Calculated properties

| compound | symmetry | system | functional | undoped Seebeck coefficient at 600 K (scattering rate proportional to the DOS) [μV/K] |
|---|---|---|---|---|
| Bi4Te3S3 | No. 160 | temperature: 600, bands: hse06 | Boltzmann transport with scattering in proportion to the density of states (r2SCAN's bands fitted to HSE06's, with spin-orbit coupling) | -81 |
| ThOTe | No. 129 | temperature: 600, bands: hse06 | Boltzmann transport with scattering in proportion to the density of states (r2SCAN's bands fitted to HSE06's, with spin-orbit coupling) | 74 |
| Pb3CdSe4 | No. 166 | temperature: 600, bands: hse06 | Boltzmann transport with scattering in proportion to the density of states (r2SCAN's bands fitted to HSE06's, with spin-orbit coupling) | 165 |